DFT results

1. the reaction Ru(C6H6)(chd)* → Ru(chd)* + C6H6* on Ru(0001) precovered with 5.0 O per nm², 1.59 nm² cell, chd: 1,3-cyclohexadiene: harmonic transition-state theory on optB88-vdW//rev-vdW-DF2 (remark: the same calculation in rev-vdW-DF2 missed its lab check on clean surfaces' barriers; any barrier to entering the layer is left out; DFT didn't follow the whole path; the saddle is mainly another motion than the bond's breaking; may be too fast, as any rise to the separated fragments isn't counted) log10 of the reactive sticking coefficient at 300 °C, neglecting site blocking by the layer -2.1
2. bond-breaking step NH₃* → NH₂* + H* on oxygen-precovered molybdenum (110), 10.7 O nm⁻², slab area 1.12 × 10⁻¹⁴ cm² per cell: harmonic transition-state theory on r²SCAN+rVV10//rev-vdW-DF2 (remark: the same calculation in rev-vdW-DF2 missed its lab check on clean surfaces' barriers; the layer has a lower arrangement that the search missed; the barrier may be too high, as the path starts above the reactants' lowest state; any barrier to entering the layer is left out) log10 of the reactive sticking coefficient at 300 °C, neglecting site blocking by the layer -1.1